{"formula": "TiN(111), with a full layer of NH in the places of the next N", "case": "Mg atom (in C5H5Mg; bonded to 5 C, and to 3 N of the surface) of the adsorbed product of the step N-H* + MgCp2 → N-Mg(C5H5)* + CpH, coverage 1.08 per nm²", "xc": "r²SCAN ΔSCF on r²SCAN+rVV10 geometries", "remark": "its lab check passed, but had no case like this; an idealized termination; its calibration, in a metal, may not carry over; the product may have lower forms", "Mg 2p3/2 binding energy (referenced to the Fermi level, calibrated to one measured line) [eV]": 50.50}
{"formula": "clean Si(100)-p(2×2) surface with asymmetric dimers", "case": "Mg atom (in C5H5Mg; bonded to 5 C, and to 2 Si of the surface) of the adsorbed product of the step MgCp2 → Mg(C5H5)* + C5H5*, areal coverage of 0.85 per square nanometer", "xc": "r²SCAN ΔSCF on r²SCAN+rVV10 geometries", "remark": "its lab check passed, but had no case like this; its calibration, in a metal, may not carry over; the product may have lower forms", "Mg 2p3/2 core ionization energy (relative to the vacuum level of the surface with no adsorbate, calibrated using one experimental peak) [eV]": 55.18}
{"formula": "pristine MgO(100)", "case": "surface Mg atom (bonded to 5 O, and to B of the adsorbate; level with the adsorbate-free surface's top heavy atom; one of 2 alike) beside reacted B2H6 (rearranged), areal coverage of 0.71 per square nanometer", "xc": "HSE06 ΔSCF on r²SCAN+rVV10 geometries", "remark": "its lab check passed, but had no case like this; its calibration, in a metal, may not carry over; other products may be lower", "Mg 2p3/2 core ionization energy (relative to the vacuum level of the surface with no adsorbate, calibrated using one experimental peak) [eV]": 53.94}